Simulation summary

Compound  Space group  Functional  Result
zirconium titanium sulfide (ZrTi2S)  Pnma  r2SCAN meta-GGA  absorption of a small sphere in water (400 to 700 nm) 12 μm²/μm³; absorption of a small sphere in water (700 to 1350 nm) 4.7 μm²/μm³
rubidium tin vanadium fluoride (RbSn2VF8)  P-1  r2SCAN+U+rVV10  electron density of states mass 11 m_e; effective density of conduction states at 300 K 9.1e+20 per cm³; distance to the next conduction band of its spin 1.50 eV; distance to the conduction bottom of the other spin 1.22 eV; hole mass 6.0 m_e; hole density of states mass 4.3 m_e
CeCdPa2O8  I-4m2  HSE06 hybrid DFT  calculated least direct gap 3.37 eV; calculated band gap with spin-orbit coupling 3.27 eV; calculated least direct gap with spin-orbit coupling 3.30 eV
Pd2Au3Ga2  C2/m  r2SCAN meta-GGA  electrons per atom (filled shells, Ga 4p) 2.2; band centre from the Fermi level (filled shells, Ga 4p) -4.37 eV
zinc carbide (ZnC)  P63/mmc  r2SCAN+rVV10  colour CIELAB (L*) 61; colour CIELAB (a*) 25; colour CIELAB (b*) -13; colour CIELAB (C*) 28
Sr2Ca3Zn2  C2/m  r2SCAN meta-GGA  calculated band gap 0.00 eV
silver mercury gallium fluoride (AgHg2GaF8)  C2/m  r2SCAN meta-GGA  mean electron effective mass 0.52 electron masses
rubidium potassium vanadium fluoride (Rb2KV2F7)  I4/mmm  r2SCAN+U  mean Bader basin volume (Rb) 24.8 Å³; mean Bader basin volume (K) 18.3 Å³; mean Bader basin volume (V) 10.0 Å³; mean Bader basin volume (F) 14.6 Å³
Sc3InO  Pm-3m  r2SCAN meta-GGA  volume 17.4 Å³ per atom
barium cobalt manganese oxide (Ba3CoMn2O9)  C2/m  r2SCAN+U shifted to the HSE06 gap  refractive index at 589 nm (at 5° from a) 2.36; refractive index at 589 nm (along b) 2.38; refractive index at 589 nm (nearly perpendicular to the ab plane) 2.58
intermetallic ZrMo5  C2/m  r2SCAN meta-GGA  bulk modulus 228 GPa
Y8C3NSe4  R-3m  r2SCAN meta-GGA  nearest neighbours (Y–C) 2.53 Å; nearest neighbours (Y–N) 2.54 Å; nearest neighbours (Y–Se) 2.89 Å